crystal	space group	case	theory	remark	result
AgGaSeTe	Cm, #8	-	PBEsol	-	separation of the closest pair of atoms 2.601 Å
fluorite-type cobalt disilicide	Fm-3m, #225	Ge_{Si}, 1 in 16	PET-OMat-S (machine-learned potential)	-	substitution energy E_sub 0.64 eV
beta-silicon nitride	P6_3/m, #176	V_{N}^0 (site 1 of 2), 28-atom cell	r2SCAN	-	net magnetic moment of the simulation cell (spin only) 1 μ_B; largest local spin magnetic moment μ_spin 0.110 μ_B
ordered MoSe1.5Te0.5	P3m1, #156	V_{Mo}^0 (next to 3 Se and 3 Te), 24-atom cell	r2SCAN+D3(BJ)	doubtful: the moment doesn't fit the electron count, so bands are partly filled on this k-mesh	net magnetic moment of the simulation cell (spin only) 0.750 μ_B; largest local spin magnetic moment μ_spin 0.083 μ_B
TaWGeSi3(0 1 0)	Amm2, #38	4.6 Å film	PBEsol	-	workfunction 4.59 eV
YSc2InN4(1 0 0)	I-4m2, #119	9.3 Å film	PET-OMAD-S (machine-learned potential)	-	γ_surf 1.02 J/m2
YSc(11-20)	P-6m2, #187	3.4 Å film	PBE	-	DOS near E_F (about ±0.2 eV) 2.999 states/eV per atom
AlCl3 (aluminum chloride)	-	Cd_{Al} in a sheet, 1 in 8	LDA	-	net magnetic moment of the simulation cell (spin only) 1 μ_B; largest local spin magnetic moment μ_spin 0.078 μ_B
Ba3Pb2Ge7	C2/m, #12	-	LDA	doubtful: it includes the strain energy of another functional's geometry	ΔE_mix vs. R-3m BaPb3 and R-3m BaGe3 68.50 meV per atom
Cs2SiF6 (cesium hexafluorosilicate)	Fm-3m, #225	(1 1 0) facet, 12.5 Å film	HSE06@PBE	-	E_vac − E_VBM 9.53 eV
Cs2SnBrCl5	I4mm, #107	-	PET-OMat-S (machine-learned potential)	-	G_VRH 4.26 GPa; VRH Young's modulus 10.88 GPa; highest zone-center phonon frequency of the computed cell 278.7 cm-1; ΔE_mix vs. Fm-3m Cs2SnCl6 and Fm-3m Cs2SnBr6 1.795 meV per atom; VRH Poisson's ratio 0.278; longitudinal sound velocity v_l (polycrystalline) 2.038 km/s
In4YGaAl6N12	P1, #1	Ga_{In}^0 (site 1 of 4), 24-atom cell, from the pure elements	PBEsol	-	formation energy -0.99 eV
ordered Mg0.125Zn0.875O	P3m1, #156	V_{Zn}^0 (site 5 of 7), 48-atom cell	r2SCAN	doubtful: the moment doesn't fit the electron count, so bands are partly filled on this k-mesh	net magnetic moment of the simulation cell (spin only) 1.607 μ_B; largest local spin magnetic moment μ_spin 0.318 μ_B
SnPBr	Cm, #8	-	PBEsol	doubtful	hole conductivity effective mass (directional harmonic mean) 0.311 m0
Co (cobalt)	Fm-3m, #225	(1 1 0) facet, 7.3 Å film	PBE	doubtful	DOS near E_F (about ±0.2 eV) 2.780 states/eV per atom
chalcopyrite copper gallium diselenide(1 1 0)	-	7.8 Å film	r2SCAN	doubtful: it includes the strain energy of another functional's geometry	γ_surf 0.42 J/m2